CaMg2As2 (No. 164) by HSE12 -> theoretical band gap 2.15 eV
La2Co2GeSi (No. 99) by r2SCAN meta-GGA -> formation energy -0.62 eV per atom
HfZrCoNi (No. 38), -2% biaxial strain in the (001) plane by r2SCAN+rVV10 -> density of states within about 0.2 eV of the Fermi level 0.728 states/eV per atom, mean Fermi velocity 3.124 10⁵ m/s, energy relative to the unstrained cell 7.540 meV/atom, mean in-plane stress, positive in tension -4.271 GPa
Ba2LuPO6 (No. 225), +0.8% biaxial strain in the (001) plane by PBEsol+D3(BJ) -> theoretical smallest direct gap 4.525 eV
NbMo5 (No. 65) by PET-OMat-S (machine-learned potential) -> formation energy -0.05 eV per atom
MgCdSn2Bi4 (No. 82) by r2SCAN meta-GGA (remark: without LO-TO splitting) -> highest zone-center phonon frequency 232 cm⁻¹
GaAlB2N4 (Cm), -0.8% biaxial strain in the (100) plane by GGA-PBEsol -> energy relative to the unstrained cell 2.192 meV/atom, mean in-plane stress, positive in tension -4.917 GPa
MoV2TaC4 (No. 25) by GGA-PBEsol -> lowest optical phonon at the zone centre (negative if imaginary) 126.8 cm⁻¹